First-principles data

| compound | symmetry | case | functional | remark | result |
|---|---|---|---|---|---|
| Ru2B3 | P6_3/mmc | Ru-site Hf, 1 in 16 | GGA-PBEsol | - | electronic density of states near the Fermi level (within about 0.4 eV) 0.242 states/eV per atom |
| Mg2RuPt9 | P4/mmm | Ag substituting for Pt (site 3 of 4), 1 in 18 | r²SCAN | - | electronic density of states near the Fermi level (within about 0.4 eV) 0.881 states/eV per atom |
| RuMo3 | Pm-3n | Ru-site Co, 25% Co | MGGAC | - | electronic density of states near the Fermi level (within about 0.4 eV) 0.972 states/eV per atom; spin polarization near E_F -0.17 %; total spin magnetic moment of the cell 3.536 μB; maximum local spin moment 1.940 μB |
| ScW5 | C2/m | - | r²SCAN+rVV10 | - | volume 16.3 Å³ per atom |
| Y4SeS2 | R-3m | (11-20) facet, 7.7 Å film | HSE06 | - | E_vac − E_F 2.75 eV |
| Sn2Mn2Ba | I4/mmm | neutral Ba-site vacancy, 25-atom cell | r²SCAN | - | electronic density of states near the Fermi level (within about 0.4 eV) 0.345 states/eV per atom; total spin magnetic moment of the cell 0.000 μB; maximum local spin moment 3.969 μB |
| Pd2NiTe6 | C2/m | (010) surface, 4.0 Å film | r²SCAN | - | E_vac − E_F 4.96 eV |
| Mn2PtPd | Pmmm | - | OFR2 | not the ground state | theoretical energy gap 0.00 eV |